First-principles data

[PBEsol on r2SCAN geometries] Nb (columbium) (No. 229), Ag_i (remark: not checked against measurements): dissolution energy of Ag, referenced to bulk Ag = 4.36 eV
[DFT (r2SCAN)] MoN (molybdenum mononitride) (No. 62), Zn_N (remark: not checked against measurements; the perfect host can distort, which makes this less sure): Zn impurity formation energy, referenced to bulk Zn and N2 = 5.68 eV
[PBEsol on rescaled r2SCAN geometries] Pd (Fm-3m), He trapped at a vacancy, He next to 12 Pd, including the vacancy's formation, He taken from He gas (remark: not checked against measurements; run without spin, though r2SCAN would give the crystal moments): E_sol (no ZPE) = 2.55 eV, solution energy including r2SCAN zero-point energy = 2.62 eV
[DFT (r2SCAN)] ZrB2 (zirconium boride) (No. 191), carbon trapped by the zirconium vacancy, 3 B adjacent to C, host B shifted off the ideal sites, including the cost of creating the vacancy, reference states: diamond for C, pure Zr for the removed atom (remark: not checked against measurements): E_sol (no ZPE) = 8.66 eV
[optB86b-vdW on r2SCAN geometries] ScAl (No. 221), Cr_Sc, Δμ_i ≤ 0 and vacancy E_f ≥ 0 as the only bounds on the rich limits, no limits from other compounds (remark: not checked against measurements): heat of solution of bulk chromium at the Sc-rich limit = 1.56 eV, heat of solution of bulk chromium at the Al-rich limit = 0.61 eV
[r2SCAN+rVV10] a-LaAlO3, one N2 molecule, energetically preferred site in one glass model, centered 2.5 Å from the nearest atom of the unperturbed network, closest approach N–O at 2.54 Å (remark: not checked against measurements; a learned potential made the glass): gas insertion energy E_ins (w.r.t. the free gas, negative for binding) = 0.57 eV, zero-point correction to the dissolution energy = 0.06 eV
[PBEsol on r2SCAN geometries] one additional Co atom in an amorphous SiO2 network carrying one OH group per six Si atoms, charge +1, Fermi level at the gap centre, ⟨lowest-energy site⟩ averaged over the simulation cells (remark: not checked against measurements; the glass is a bond-switching model): dissolution energy relative to bulk Co = 3.20 eV, solution energy relative to an isolated Co atom = -2.62 eV
[PBEsol on rescaled r2SCAN geometries] NbN (niobium(III) nitride) (No. 187), fluorine trapped by the niobium vacancy, F coordinated by 2 Nb and 4 N, vacancy formation energy included, F from HF releasing H2, removed Nb referenced to elemental Nb (remark: not checked against measurements): E_sol (no ZPE) = 4.44 eV, solution energy including r2SCAN zero-point energy = 4.41 eV